Simulation summary

r2SCAN+rVV10 predicts that Tl2Ag2ThTe4 (C2/m) has a lowest zone-centre optical mode frequency of 30 cm^-1 and a maximum phonon frequency ω_max of 156 cm^-1.

PBEsol gives tetragonal SmVO4 (I4_1/a) a clamped-ion dielectric permittivity ε(∞) of 5.02, a lowest zone-centre optical mode frequency of 114 cm^-1, a highest zone-centre phonon wavenumber with the longitudinal-optical (LO) correction of 903 cm^-1 and a width of the negative-permittivity region between 770 and 1250 cm⁻¹ of 98 cm^-1.